Computed values

Task: estimate the DFT (LDA) result for an antiparallel heterostructure with MgCl2 as the upper layer and PtS2 as the lower layer, at the midpoint of the AbC AcB to AbC BaC sliding path (stacking written from the bottom layer up, anion sites capitalized, lattice mismatch fully accommodated by strain) (remark: not checked against measurements).
Answer: energy referenced to the AbC AcB stacking order 12.69 meV per unit cell, interlayer distance between facing atomic planes 3.087 Å and electrostatic potential jump from the vacuum below to the vacuum above 176.9 mV

Task: estimate the r2SCAN+rVV10 result for an antiparallel bilayer of CdI2-type CaCl2 in AbC CbA stacking (stacking order: bottom → top, anions: uppercase) (remark: not checked against measurements).
Answer: energy referenced to the AbC AcB stacking order 65.48 meV per unit cell and interlayer distance between facing atomic planes 3.717 Å

Q: What does HSE06-D3(BJ) on r2SCAN+rVV10 geometries give for a heterobilayer of ZrSSe over SnS2, stacked AbC BaC, with atomic planes Se, Zr, S from the bottom up in the upper layer (stacking written from the bottom layer up, anion sites capitalized, lattice mismatch fully accommodated by strain) (remark: not checked against measurements; sensitive to the layer spacing, which this method didn't relax)?
A: The energy referenced to the AbC AcB stacking order is -14.48 meV per unit cell.

Task: estimate the r2SCAN+rVV10 result for a PtSe2 monolayer capped by SnSSe (Se-Sn-S from the bottom), with the cap layer shifted 1/6 of the long in-plane cell diagonal from AbC CbA stacking (upper-case anion and lower-case cation sites, lettered from below, strained to a common lattice, AbC AcB located at 1/3) (remark: not checked against measurements).
Answer: energy referenced to the AbC AcB stacking order 44.56 meV per unit cell, interlayer distance between facing atomic planes 3.522 Å and electrostatic potential jump from the vacuum below to the vacuum above -216.9 mV

Q: What does HSE06-D3(BJ) on r2SCAN+rVV10 geometries give for an antiparallel bilayer of CdI2-type ZnBr2 on ZrSe2 midway between AbC AcB and AbC BaC stacking (stacking written from the bottom layer up, anion sites capitalized, lattice mismatch fully accommodated by strain) (remark: not checked against measurements; sensitive to the layer spacing, which this method didn't relax)?
A: The energy referenced to the AbC AcB stacking order is 23.63 meV per unit cell.

Task: estimate the rev-vdW-DF2 result for PtSSe (Se-Pt-S from the top) on PtS2 in the AbC CbA stacking (stacking written from the bottom layer up, anion sites capitalized, lattice mismatch fully accommodated by strain) (remark: not checked against measurements; sensitive to the choice of valence shells).
Answer: energy referenced to the AbC AcB stacking order 118.74 meV per unit cell and interlayer distance between facing atomic planes 3.637 Å

Task: estimate the rev-vdW-DF2 result for a bilayer of BiTeI (Te-Bi-I from the bottom) in AbC CbA stacking (stacking order: bottom → top, anions: uppercase) (remark: not checked against measurements; sensitive to the choice of valence shells).
Answer: energy referenced to the AbC AcB stacking order 91.58 meV per unit cell and interlayer distance between facing atomic planes 3.981 Å

Task: estimate the HSE06-D3(BJ) on r2SCAN+rVV10 geometries result for a bilayer of ZrSSe (S-Zr-Se from the bottom) in AbC CbA stacking (stacking order: bottom → top, anions: uppercase) (remark: not checked against measurements; sensitive to the layer spacing, which this method didn't relax).
Answer: energy referenced to the AbC AcB stacking order 105.58 meV per unit cell